DFT results

We ran DFT-HSE06 on NiY2Sb2 (space group P63/mmc, no. 194) and found that its calculated band gap is 0.00 eV. When C16H13N3S (space group P-1) is calculated with r²SCAN+rVV10, the nearest neighbours (H–N) is 1.01 Å, the nearest neighbours (C–H) is 1.08 Å, the nearest neighbours (C–N) is 1.16 Å, the nearest neighbours (C–C) is 1.39 Å and the nearest neighbours (C–S) is 1.76 Å. We ran DFT-r2SCAN on Sn2Co2Ca2C (space group C2/m, no. 12) and found that its plasma frequency is 2.83 eV, its rms Fermi velocity is 4.03 ×10⁵ m/s, its resistivity times mean free path is 26.3 ×10⁻¹⁶ Ω m², its lowest plasma frequency is 1.65 eV, its highest plasma frequency is 3.86 eV and its resistivity times mean free path along best axis is 14.0 ×10⁻¹⁶ Ω m². We ran DFT-r2SCAN on Zn3Co4Mn2 (space group P-3m1, no. 164) and found that its plasma frequency is 5.36 eV, its rms Fermi velocity is 3.96 ×10⁵ m/s, its resistivity times mean free path is 9.53 ×10⁻¹⁶ Ω m², its lowest plasma frequency is 5.19 eV, its highest plasma frequency is 5.45 eV and its resistivity times mean free path along best axis is 8.53 ×10⁻¹⁶ Ω m². We ran r²SCAN+rVV10 on Mg4Te3Se (space group R3m, no. 160) and found that its mean electron mass is 0.24 m_e. We ran DFT-r2SCAN on Sc3ZrZn4 (space group P4/mmm) and found that its field gradient Vzz (Zr) is 2.23 ×10²¹ V/m², its field gradient's asymmetry (Zr) is 0.00, its quadrupole coupling size (Zr) is 9.48 MHz and its highest NQR line (Zr) is 2.84 MHz. When In2Zn2Au3 (space group C2/m, no. 12) is calculated with DFT-r2SCAN, the absorption of a small sphere in water (400 to 700 nm) is 14 μm²/μm³ and the absorption of a small sphere in water (700 to 1350 nm) is 2.5 μm²/μm³. When Tc3Nb2Ta (space group P4/mmm, no. 123) is calculated with DFT-r2SCAN, the states at the Fermi level is 0.26 per eV per atom. We ran DFT-r2SCAN on LaRh3SiB (space group Cmcm) and found that its states at the Fermi level is 0.24 per eV per atom. When CdTl2SiS4 (space group I-42m, no. 121) is calculated with r²SCAN+rVV10, the electron density of states mass is 0.50 m_e, the effective density of conduction states at 300 K is 8.9e+18 per cm³, the distance to the next conduction band is 2.02 eV, the hole mass is 0.82 m_e, the hole density of states mass is 1.6 m_e and the effective density of valence states at 300 K is 5e+19 per cm³. We ran DFT-r2SCAN on CuPdFe (space group C2/m, no. 12) and found that its elastic constant (C46) is 13.9 GPa. When CaBePO4F (space group P21/c, no. 14) is calculated with r²SCAN shifted to the HSE06 gap, the onset of direct absorption at 1 per μm is 8.85 eV, the calculated onset above band gap is 0.71 eV, the onset of direct absorption at 10 per μm is 9.51 eV, the direct absorption at 589 nm is 0.00 per μm and the efficiency of an ideal solar cell 0.5 μm thick by direct absorption is 0.0 %.